Simulation summary

Q: What does r2SCAN give for Mg substituting for Al at the Σ5 (310)[001] symmetric tilt grain boundary in CsCl-type RuAl (substituting for Al 0.9 Å from the boundary plane, one solute atom per 0.84 nm²) (remark: not checked against measurements)?
A: The impurity segregation energy with respect to a substitutional lattice site in bulk RuAl (negative if bound) is -0.32 eV.

Q: What does PBEsol give for S substituting for Al at the coincidence interface of RuAl(110) with N-terminated TiN(111) (areal solute density 1/1.64 nm⁻², commensurate 13:21 surface cells, θ = 11.3°, ε(TiN) = 1.7%, -1.2%) (remark: not checked against measurements; an idealized interface, with no sites tried inside the TiN)?
A: The segregation energy at the most stable site, relative to a substitutional site in bulk RuAl (negative = favorable segregation) is 0.12 eV.